First-principles data

## monoclinic BiPaS₄ [P2/m]
r²SCAN+rVV10 results
electron mass (along c): 1.6 m_e
electron mass (along b): 2.1 m_e

## monoclinic KGdMgS₃ [P2₁/m]
r²SCAN+rVV10 results
electron mass (along a): 1.4 m_e
electron mass (along b): 2.0 m_e
electron mass (normal to the ab plane): 12 m_e

## SrO [P63/mmc]
r2SCAN results
electron mass (in the ab plane): 0.38 m_e
electron mass (along c): 0.53 m_e
expt.: SrO (Fm-3m): electron mass = 0.77 m_e (polaron, Hall mobility)

## orthorhombic NaOH [Pbcm]
r2SCAN results
electron mass (along b): 0.45 m_e
electron mass (along c): 0.47 m_e
electron mass (along a): 0.47 m_e

## Bi4MgO8 [P-1]
r2SCAN results
electron mass (at 41° from b): 0.42 m_e
electron mass (at 27° from a): 0.82 m_e
electron mass (at 7° from the normal to the ab plane): 5.0 m_e

## La3YFe4O12 [Pm]
r²SCAN+U results
electron mass (along c): 6.2 m_e
electron mass (along b): 17 m_e
electron mass (along a): 34 m_e

## monoclinic Cd₃PI₂Cl [Pm]
r²SCAN+rVV10 results
electron mass (at 7° from the normal to the bc plane): 0.23 m_e
electron mass (along b): 0.24 m_e
electron mass (at 7° from c): 0.29 m_e

## AlH2P3O10 [P21/c]
r2SCAN results
electron mass (at 13° from c): 0.50 m_e
electron mass (along b): 0.54 m_e
electron mass (at 13° from the normal to the bc plane): 0.55 m_e

## monoclinic C₆H₈AuN₃ [C2/m]
r²SCAN+rVV10 results
electron mass (along b): 0.16 m_e
electron mass (along a): 1.2 m_e
electron mass (normal to the ab plane): 3.6 m_e

## Cs4OBrF [P21/m]
r²SCAN+rVV10 results
electron mass (along b): 0.41 m_e
electron mass (at 10° from the normal to the bc plane): 0.45 m_e
electron mass (at 10° from c): 0.51 m_e

## tetragonal MgMoO₄ [I4₁/amd]
r2SCAN results
electron mass (in the ab plane): 2.0 m_e
electron mass (along c): 1.4 m_e

## triclinic Ni₂ScGeO₆ [P1]
r²SCAN+U results
electron mass (at 6° from c): 1.5 m_e
electron mass (at 7° from a): 11 m_e